Computed values

| Crystal | Case | Method | Remark | Quadrupole coupling C_Q of ¹⁷O [MHz] |
|---|---|---|---|---|
| amorphous InGaZnO4 of low density (4.75 g/cm³) | O atom (bonded to 2 In and 1 Ga; 3.82 Å from the defect) at interstitial H (charge +1; as a hydroxyl; nearest metals Zn at 2.4 Å, Ga at 2.5 Å, Ga at 2.6 Å, In at 2.8 Å and In at 3.0 Å) | HSE06 on r2SCAN geometries | such values missed their lab check; a learned potential made the glass; includes a lasting rearrangement of the glass | 4.99 |